Computed values

Q: What does r2SCAN+rVV10 give for NaBi3 (space group Pmmm, #47)?
A: The net moment is 0.00 μB per atom.

Q: What does DFT (r2SCAN) give for Al3SiCN3 (space group Pmn21, #31)?
A: The shear modulus is 141 GPa and the Young's modulus is 346 GPa.

Task: estimate the DFT (r2SCAN) result for Be2AuAlO4 (space group P-3m1, #164) (temperature: 300).
Answer: lattice thermal conductivity along c at 300 K by the Boltzmann equation in r2SCAN 19.25 W/(m K)

Q: What does DFT (r2SCAN) give for SrGe3Si4 (space group R-3m, #166)?
A: The volume is 22.3 Å³ per atom.

Q: What does DFT (r2SCAN) give for LuCuO2 (space group P63/mmc, #194)?
A: The density is 7.76 g/cm³, the energy above competing phases is 31 meV/atom and the cohesive energy is 6.05 eV/atom.

Task: estimate the DFT (PBEsol) result for ScRu2Sb (331) (space group Fm-3m, #225).
Answer: surface energy 2.16 J/m²

Q: What does a fit to the RPA's screening (on r2SCAN's bands) give for ordered BeTe0.25Se0.75 (space group I-42m, #121)?
A: The inverse range of the screening is 1.26 Å⁻¹.

Task: estimate the DFT (r2SCAN) result for TiTa4Fe6Sb5 (space group I-4, #82) (remark: the magnetic order is undecided).
Answer: largest atomic moment 1.30 μB, magnetisation 0.04 T, size of the spin polarisation at Fermi level 100 % and lead of parallel spins over the best other order 2 meV per magnetic atom

Task: estimate the strained cells' stresses (r2SCAN+rVV10) result for KNaAl2Bi2Sb6 (space group Pmn21) (temperature: 600, bands: hse06, carriers: electrons, doping: 19).
Answer: longitudinal modulus, as AMSET was given it 47 GPa

Task: estimate the DFT (r2SCAN) result for Ir2B (space group P21/m).
Answer: density 17.68 g/cm³, energy above competing phases 0 meV/atom, cohesive energy 7.02 eV/atom and states at Fermi level 0.44 per eV per atom

Q: What does r2SCAN+U with the gap of HSE06, with independent particles give for NbV3O10 (space group P21, #4)?
A: The film's extinction coefficient k at 248 nm is 1.33 and the film's refractive index n at 248 nm is 2.65.

Q: What does r2SCAN, without spin-orbit coupling, over all directions give for Be4HfN4 (space group I4/m, #87)?
A: The mean electron mass is 0.57 electron masses.

Task: estimate the Eliashberg theory (on r2SCAN's linear response, with PBEsol's spin-orbit correction) result for ordered Hf0.5Zr0.5 (space group R-3m, #166) (spin-orbit: if heavy).
Answer: coherence length without defects in r2SCAN, with any correction for spin-orbit coupling 23 nm, spread of the superconducting gap over the Fermi surface in r2SCAN, with any correction for spin-orbit coupling 22 % and product of λ and the phonons' mean square energy in r2SCAN, with any correction for spin-orbit coupling 188 meV²

Task: estimate the DFT (r2SCAN) result for ZnAlBS4 (space group I-4, #82).
Answer: bulk modulus 69 GPa

Q: What does r2SCAN+U give for Bi2Mn2O7 (space group I-42d, #122)?
A: The calculated band gap is 0.91 eV.

Task: estimate the DFT (r2SCAN) result for hexagonal CuS (21-30).
Answer: surface energy 0.52 J/m²